Formula	Space group	Case	Functional	Result	experiment
trigonal Li2SnN2	P-3m1, trigonal	neutral vacancy on the tin sublattice (V_Sn), 45-atom cell	DFT-PBEsol	calculated widest gap in the density of states around E_F 1.564 eV; calculated energy gap between occupied and unoccupied states 0.000 eV	-
rhombohedral InGaO3	R32, rhombohedral	-	DFT-r2SCAN	calculated widest gap in the density of states around E_F 2.367 eV; calculated energy gap between occupied and unoccupied states 2.367 eV	InGaO3 (β-Ga2O3 type, C2/m): band gap 3.3 eV (approximate)
monoclinic ordered Ge0.5Si2.5N4	Pm, monoclinic	-	B3LYP	calculated widest gap in the density of states around E_F 5.889 eV; calculated energy gap between occupied and unoccupied states 5.889 eV	-
rhombohedral ordered MgS0.25Se0.75	R3m, rhombohedral	-	B3LYP	calculated widest gap in the density of states around E_F 4.271 eV; calculated energy gap between occupied and unoccupied states 4.271 eV	-
t-HfO2	-	neutral interstitial hafnium (Hf_i), 24-atom cell	HSE06@PBE	calculated widest gap in the density of states around E_F 3.310 eV; calculated energy gap between occupied and unoccupied states 1.542 eV	HfO2 (phase not stated): band gap 6.0 eV (gate oxide)
Ge3Si5	P3m1	-	DFT-PBEsol	calculated widest gap in the density of states around E_F 0.277 eV; calculated energy gap between occupied and unoccupied states 0.277 eV	-
rhombohedral Li2HfMoO6	R3, rhombohedral	neutral lithium antisite on the hafnium site (Li_Hf), 40-atom cell	DFT-PBEsol	calculated widest gap in the density of states around E_F 1.808 eV; calculated energy gap between occupied and unoccupied states 0.280 eV	-
GaSe	-	neutral vacancy on the gallium sublattice (V_Ga) in a sheet, 36-atom cell	DFT-HSE06	calculated widest gap in the density of states around E_F 1.295 eV; calculated energy gap between occupied and unoccupied states 0.000 eV; maximum spin magnetic moment on a single atom 0.042 Bohr magnetons	-
orthorhombic ordered Hf0.5Ti0.5O2	Pmc21, orthorhombic	neutral vacancy on the hafnium sublattice (V_Hf), 24-atom cell	DFT-HSE06	calculated widest gap in the density of states around E_F 3.744 eV; calculated energy gap between occupied and unoccupied states 0.121 eV	Hf0.5Ti0.5O2 (orthorhombic, Pbcn): optical gap 3.42 eV (film, annealed, indirect allowed transition, XPS Hf:Ti 0.38:0.62, optical absorption)
trigonal K2Sb2Al2O7	P-3m1, trigonal	silicon at the antimony position (Si_Sb), 1 in 4	r2SCAN+rVV10	calculated widest gap in the density of states around E_F 2.064 eV; calculated energy gap between occupied and unoccupied states 2.064 eV	-
CdHgS2	Cm	Bi substituting for Cd (site 2 of 2), 12.5% Bi	DFT-PBEsol	calculated widest gap in the density of states around E_F 0.423 eV; calculated energy gap between occupied and unoccupied states 0.000 eV	-
PbGeS3	-	atomically thin sheet	PBE+D3(BJ)	calculated widest gap in the density of states around E_F 2.238 eV; calculated energy gap between occupied and unoccupied states 2.238 eV	-